Crystal & Symmetry & Case & Method & Remark & Result \\
\hline
AlCl3(ads) on TiN(111) with oxygen termination (1 ML, next nitrogen sites) and an H:O ratio of 1:3 in the terminating layer, H being bound to O & - & molecular adsorption, coverage 1.08 nm⁻² & vdW-DF2 & an idealized termination & shortest Al-O bond length between adsorbate and surface 1.85 angstrom \\
I41/amd TiO$_{2}$ (anatase) as a freestanding (110) slab 12 cation layers thick & - & H$_{2}$O uptake: 1 per 25 Å² per face & PBEsol on r²SCAN+rVV10 geometries & not checked against measurements; sensitive to the arrangement of H & absolute vacuum-level difference between the two surfaces 0.00 eV \\
dried amorphous SiO2, with strained, exposed Si and 1.4 free OH per nm² & - & C atom (in C11H13Hf; bonded to H, 2 C and Hf; one of 10 alike) of reacted HfCp2Me2 (split into C11H13Hf (on O) and CH3 (on Si)), coverage 0.69 per nm² & PBEsol ΔSCF on r²SCAN+rVV10 geometries & its lab check passed, but had no case like this; one small patch, and a learned potential made the glass; the surface is metastable, as it has a lower form; other products may be lower & C 1s BE (vs. E$_{vac}$ of the adsorbate-free surface, one-point calibration to experiment) 290.28 eV \\
aqueous [Ru(C7H6N2)(H2O)5]³⁺ & - & octahedral, doublet, ligand bound by 1 ring N, protonated at ring N; ligand, in any protonation state: benzimidazole & B3LYP-D4/C-PCM with no outer waters & - & maximum harmonic frequency ω$_{max}$ 3790 cm⁻¹ \\
HfO$_{2}$ (hafnium dioxide) & Pca2$_{1}$ & F substitutional on O, Wyckoff site 4a, neighbours Hf: 3, O: 1, mean distance 2.21 Å, each chemical potential equal to the energy per atom of the pure element & rev-vdW-DF2 with HSE06 band edges & not checked against measurements & formation energy ΔE$_{f}$ with the Fermi level at the center of the bandgap -0.44 eV; q minimizing the formation energy E$_{f}$(q) at E$_{F}$ = E$_{g}$/2 above the VBM 1 e \\
a-Al$_{2}$O$_{3}$ slab with 7.2 surface OH per nm² & - & bis(dimethylamino)dimethylsilane adsorbed, cell footprint 1.11 nm², gas pressure set to 10 Pa & transition-state theory on ωB97M-V//r²SCAN+rVV10 & not checked against measurements; one patch of a glass that a learned potential made; the slab has a lower form & log10 of the equilibrium fractional coverage of the molecular (non-dissociated) precursor state at 250 °C, ignoring its reactions -3.5 \\
amorphous In-Ga-Zn oxide (In:Ga:Zn = 4:1:1) & - & O atom (neighbours In at 2.10 Å (which has 6 O), In at 2.11 Å (5 O), Zn at 2.14 Å (4 O), In at 2.18 Å (4 O); 2.7 Å from the defect) at an O vacancy (charge 0; the missing O was bonded to 3 In and 1 Zn; nearest metals Zn at 1.9 Å, In at 2.0 Å, In at 2.1 Å, In at 2.3 Å and In at 3.7 Å) & HSE06 on r²SCAN geometries & such values missed their lab check; a learned potential made the glass; it may ionize in a larger cell & ¹⁷O QCC (C_Q) 4.26 MHz; asymmetry parameter η of the electric field gradient tensor 0.79 \\
(2×1) Si(100) with Cl on every dimer atom, one each & - & etch step (*Si)2GeCl2 + Cl2(g) → (*Si)GeCl3 + *SiCl (Cl2 breaking the Ge-Si back bond; once the site has reacted with 1 Cl2; Ge in place of the reacting Si atom), 1.18 nm² supercell & HSE06-D3(BJ)//r²SCAN+rVV10 & not checked against measurements; includes the strain of a crowded layer & ΔE$_{ads}$ before reaction (negative if bound) -0.19 eV; ΔE from the separated reactants to the product -2.25 eV \\
amorphous InGaZnO_x (In/Ga/Zn molar ratio 5/1/6) & - & In atom (neighbours O at 2.06, 2.15, 2.18 and 2.32 Å; H at 1.81 Å; nearest metal Zn at 3.10 Å; 1.81 Å from the defect) at an O vacancy holding one H (charge -1; as H on metal; the missing O was bonded to 3 In; nearest metals In at 1.9 Å, In at 2.2 Å, In at 2.4 Å, In at 2.5 Å and Ga at 3.6 Å) & r2SCAN & not checked against measurements; a learned potential made the glass; it may ionize in a larger cell; metals trap two of the electrons, and in HSE06 such forms are almost never as stable as charge +1; includes a lasting rearrangement of the glass; without the cell's charged background, about 0.2 eV higher per unit of positive charge; with the core hole its sign may differ & initial-state ΔBE(In 1s) vs. the In mean in the defect-free film 0.51 eV; initial-state contribution to the In 1s binding energy shift, referenced to the same atom with no defect present 0.56 eV \\
tin atom replacing gallium in a free-standing GaS monolayer & - & - & r²SCAN+rVV10 & a lower bound, as the guest's own compounds aren't counted; not checked against measurements & neutral defect formation energy under Ga-rich conditions, with μ_Sn referenced to α-Sn 2.06 eV; neutral defect formation energy under S-rich conditions, with μ_Sn referenced to α-Sn 0.59 eV \\
polar orthorhombic (Pca21) ZrO2 with N on 1.56% of the anion sites and F on 1.56% of the anion sites & - & at zero stress, Zr$_{32}$O$_{62}$NF supercell without domain walls, tensor axes: 1 long axis, 3 along P (P = 0 in fluorite) & r2SCAN & not checked against measurements & elastic constant C$_{11}$ 357 GPa; elastic constant C$_{22}$ 387 GPa; elastic constant C$_{33}$ 384 GPa; elastic constant C$_{23}$ 128 GPa; elastic constant C$_{13}$ 104 GPa; elastic constant C$_{12}$ 137 GPa \\
the gas-phase reaction Sn(OiPr)4 + NH3 → Sn(NH2)(OiPr)3 + iPrOH & - & - & PBE0-D3(BJ) & not checked against measurements; the saddle lies below the separated products; the barrier from the reactants' complex may be much higher & ΔH‡ (298 K), one step, relative to separated reactants 6.4 kJ mol⁻¹; entropy of activation at 298 K and 1 bar (elementary step, from separated reactants) -149 J/(mol K) \\
CuAl2 & I4/mcm & free-standing 1.91 nm diameter [001] nanowire, 96 atoms per repeat, as Al64Cu32, 300 K, current along the wire & r2SCAN & not checked against measurements; the k-mesh may miscount a channel & ballistic conductance for a Fermi level shift of -0.2 eV 18.8 G₀; ballistic conductance for a Fermi level shift of -0.1 eV 21.4 G₀; ballistic conductance for a Fermi level shift of +0.1 eV 26.0 G₀; ballistic conductance for a Fermi level shift of +0.2 eV 26.5 G₀ \\
gaseous HfF2(OH)2 & - & name: difluorodihydroxohafnium & ωB97M-V without VV10//ωB97X-D3(BJ) & not checked against measurements & orientationally averaged static electronic polarizability 6.58 Å3 \\
AlCl3 on an isolated monolayer of WSe2 & - & molecular adsorption, coverage 0.66 nm⁻² & HSE06-D3//r²SCAN+rVV10 & not checked against measurements; counts from the monomer, though the vapour can be largely dimers & adsorbate binding energy E$_{b}$ (more negative = stronger binding) -1.15 eV \\
isolated neutral Tc–Ta diatomic system & - & energetically lowest electronic state obtained & scalar-relativistic r²SCAN & - & energy of the highest occupied orbital at an internuclear distance of 1.4 Å -3.83 eV; energy of the highest occupied orbital at an internuclear distance of 1.5 Å -3.97 eV; energy of the highest occupied orbital at an internuclear distance of 1.6 Å -4.17 eV; energy of the highest occupied orbital at an internuclear distance of 1.8 Å -4.62 eV; energy of the highest occupied orbital at an internuclear distance of 2 Å -3.83 eV \\
free-standing (0001) film of 8 cation layers cut from layered hexagonal (P63/mmc) AlN & - & hkl relative to a 3.3 Å × 3.3 Å × 4.1 Å cell, unpassivated & r²SCAN+rVV10 & not checked against measurements & layer-averaged bond length for cation layer 1 (layer 1 outermost, both faces averaged) 1.922 angstrom; layer-averaged bond length for cation layer 2 (layer 1 outermost, both faces averaged) 1.946 angstrom; layer-averaged bond length for cation layer 3 (layer 1 outermost, both faces averaged) 1.943 angstrom; layer-averaged bond length for cation layer 4 (layer 1 outermost, both faces averaged) 1.943 angstrom \\
amorphous InGaZnO_x (In/Ga/Zn molar ratio 3/2/1) & - & O atom (bonded to 3 In and 1 Ga; to 2 In and 1 Ga without the defect; 3.58 Å from the defect) at interstitial H (charge -1; as H on metal; nearest metals Ga at 1.8 Å, In at 2.0 Å, Zn at 2.4 Å, In at 2.5 Å and Ga at 2.8 Å) & LAK on r²SCAN geometries & such values missed their lab check; a learned potential made the glass; usually not the lowest form at this charge; includes a lasting rearrangement of the glass & ¹⁷O QCC (C_Q) 3.36 MHz \\
gas-phase dissociative electron attachment e⁻ + IrCp(CO)(OH2) → Ir(CO)(OH2) + Cp⁻ & - & - & ωB97M-V//ωB97X-D3(BJ) & not checked against measurements & minimum energy thermochemically required for the reaction at 0 K 1.06 eV \\
reaction IrCl3* + H* → IrCl2* + HCl* on the Ir(111) surface & - & - & harmonic transition-state theory on optB88-vdW//rev-vdW-DF2 & the same calculation in rev-vdW-DF2 missed its lab check on barriers; a bond is so stretched that an adsorbate may be little more than its pieces; only an estimate, as no saddle converged & log10 of the reverse rate constant in s⁻¹ at 300 °C, per site at unit coverages 10.5 \\
aqueous deprotonation reaction [GaF$_{2}$(H$_{2}$O)$_{4}$]⁺ → [GaF$_{2}$(OH)(H$_{2}$O)$_{3}$] + H⁺ & - & - & ωB97M-V/SMD//B3LYP-D4 with 12 explicit outer waters & this method missed its lab check; the method's mean absolute error on like measurements is 1.6 log units & −log₁₀ K$_{a}$ (T = 25 °C) 6.7; standard Gibbs free energy change for the reaction at 25 °C 38.0 kJ mol⁻¹ \\
gaseous Ti(NMe2)2⁺ & - & cation of: bis(dimethylamido)titanium & ωB97M-V//ωB97X-D3(BJ) & - & ground-state 2S + 1 value 2 \\
amorphous InGaZnO_x (In/Ga/Zn molar ratio 5/1/3) & - & O atom (bonded to 2 In and 1 Zn; 3.10 Å from the defect) at interstitial H (charge -1; as H on metal; nearest metals In at 1.9 Å, In at 2.1 Å, Ga at 2.2 Å, Zn at 3.0 Å and Zn at 3.1 Å) & r2SCAN & such values missed their lab check; a learned potential made the glass; usually not the lowest form at this charge & ¹⁷O QCC (C_Q) 4.51 MHz; asymmetry parameter η of the electric field gradient tensor 0.69 \\
gas-phase ion-pair formation e⁻ + Hdmpd → CH3C(CH)CH3⁺ (rearranged) + CH3CCH2⁻ + e⁻ & - & parent molecule: 2,4-dimethyl-1,3-pentadiene & B2GP-PLYP-D3(BJ)//ωB97X-D3(BJ) & not checked against measurements & minimum energy thermochemically required for the reaction at 0 K 11.16 eV \\